{"compound": "the gas-phase dissociation SeH(vinyl)⁺ → SeH + C2H3⁺", "method": "ωB97M-V//ωB97X-D3(BJ)", "remark": "not checked against measurements", "reaction energy for dissociation at 0 K [eV]": 2.98}
{"compound": "gas-phase dissociation Sn(nBu)Cl2⁺ → SnCl2⁺ + nBu", "method": "ωB97M-V//ωB97X-D3(BJ)", "remark": "not checked against measurements", "reaction energy for dissociation at 0 K [eV]": 3.58}
{"compound": "the gas-phase dissociation Y(MeCp)2⁺ → Y(MeCp)⁺ + MeCp", "method": "ωB97M-V//ωB97X-D3(BJ)", "remark": "not checked against measurements", "reaction energy for dissociation at 0 K [eV]": 4.95}
{"compound": "gas-phase dissociation GeH3(OiPr)⁺ → GeH3⁺ + OiPr", "method": "ωB97M-V//ωB97X-D3(BJ)", "remark": "not checked against measurements", "reaction energy for dissociation at 0 K [eV]": 2.40}
{"compound": "gas-phase dissociation HfCl4(NMe3)⁺ (in loosely held pieces) → HfCl3(NMe3)⁺ + Cl", "method": "ωB97M-V//ωB97X-D3(BJ)", "remark": "not checked against measurements", "reaction energy for dissociation at 0 K [eV]": 1.96}
{"compound": "gas-phase Au⁻ loss from Au(OH)⁻ with OH as the neutral fragment", "method": "ωB97M-V//ωB97X-D3(BJ)", "remark": "not checked against measurements; unsure, as CCSD(T) disagrees", "reaction energy for dissociation at 0 K [eV]": 1.98}
{"compound": "gas-phase dissociation SnCl3(NEtMe)⁻ → SnCl3⁻ + NEtMe", "method": "ωB97M-V//ωB97X-D3(BJ)", "remark": "not checked against measurements", "reaction energy for dissociation at 0 K [eV]": 0.35}
{"compound": "SOBr2⁺ → Br⁺ + SOBr in the gas phase", "method": "ωB97M-V//ωB97X-D3(BJ)", "remark": "not checked against measurements", "reaction energy for dissociation at 0 K [eV]": 2.98}
{"compound": "the gas-phase dissociation SiBr2I2⁻ → SiBrI2⁻ + Br", "method": "ωB97M-V//ωB97X-D3(BJ)", "remark": "not checked against measurements", "reaction energy for dissociation at 0 K [eV]": 1.95}
{"compound": "the gas-phase dissociation C2H5Cl⁺ → C2H5 + Cl⁺", "system": "parent molecule: chloroethane", "method": "ωB97M-V//ωB97X-D3(BJ)", "remark": "not checked against measurements", "reaction energy for dissociation at 0 K [eV]": 5.78}
{"compound": "SiH3⁻ + P(SiH3)2 fragmentation channel of gas-phase P(SiH3)3⁻", "method": "ωB97M-V//ωB97X-D3(BJ)", "remark": "not checked against measurements; the ion is at best metastable", "reaction energy for dissociation at 0 K [eV]": 1.62}
{"compound": "gas-phase dissociation AlH(iPr)⁺ → Al(iPr) + H⁺", "method": "ωB97M-V//ωB97X-D3(BJ)", "remark": "not checked against measurements", "reaction energy for dissociation at 0 K [eV]": 9.03}
{"compound": "the gas-phase dissociation PCl2(SMe)⁺ → PCl2 + SMe⁺", "method": "ωB97M-V//ωB97X-D3(BJ)", "remark": "not checked against measurements", "reaction energy for dissociation at 0 K [eV]": 2.90}
{"compound": "breakup of the free negative ion WI3⁻ into WI2⁻ and I fragments", "method": "ωB97M-V//ωB97X-D3(BJ)", "remark": "not checked against measurements", "reaction energy for dissociation at 0 K [eV]": 3.08}
{"compound": "TaO(NH2)2⁺ → O⁺ + Ta(NH2)2 in the gas phase", "method": "ωB97M-V//ωB97X-D3(BJ)", "remark": "not checked against measurements", "reaction energy for dissociation at 0 K [eV]": 14.75}
{"compound": "gas-phase dissociation HfF4(NCMe)⁺ (rearranged) → HfF4 + MeCN⁺", "system": "NCMe: acetonitrile", "method": "ωB97M-V//ωB97X-D3(BJ)", "remark": "not checked against measurements", "reaction energy for dissociation at 0 K [eV]": 1.55}
{"compound": "gas-phase dissociation TaCpCl4⁺ → TaCpCl3⁺ + Cl", "method": "ωB97M-V//ωB97X-D3(BJ)", "remark": "not checked against measurements", "reaction energy for dissociation at 0 K [eV]": 0.45}
{"compound": "gas-phase dissociation BaMe⁺ → Ba + CH3⁺", "method": "ωB97M-V//ωB97X-D3(BJ)", "remark": "not checked against measurements", "reaction energy for dissociation at 0 K [eV]": 6.90}
{"compound": "WS2⁺ → S⁺ + WS in the gas phase", "method": "ωB97M-V//ωB97X-D3(BJ)", "remark": "not checked against measurements; a ground state's spin is unsure", "reaction energy for dissociation at 0 K [eV]": 7.27}
{"compound": "TeO2F⁻(g) → TeO2(g) + F⁻(g)", "method": "ωB97M-V//ωB97X-D3(BJ)", "remark": "not checked against measurements", "reaction energy for dissociation at 0 K [eV]": 3.57}
{"compound": "gas-phase dissociation HfCl2(OMe)2⁻ → HfCl(OMe)2 + Cl⁻", "method": "ωB97M-V//ωB97X-D3(BJ)", "remark": "not checked against measurements", "reaction energy for dissociation at 0 K [eV]": 1.90}
{"compound": "gas-phase dissociation WCp(CO)(NO)⁺ → WCp(CO) + NO⁺", "method": "ωB97M-V//ωB97X-D3(BJ)", "remark": "not checked against measurements; far from the other functionals; the double hybrid and the other functionals disagree; a ground state's spin is unsure", "reaction energy for dissociation at 0 K [eV]": 5.97}
{"compound": "gas-phase dissociation Ni(OH)(acac)⁺ → Ni(acac) + OH⁺", "system": "acac: acetylacetonato", "method": "ωB97M-V//ωB97X-D3(BJ)", "remark": "not checked against measurements; a ground state's spin is unsure; spin-contaminated", "reaction energy for dissociation at 0 K [eV]": 8.03}
{"compound": "the gas-phase dissociation TaF3Cl2⁻ → TaF2Cl2 + F⁻", "method": "ωB97M-V//ωB97X-D3(BJ)", "remark": "not checked against measurements", "reaction energy for dissociation at 0 K [eV]": 4.37}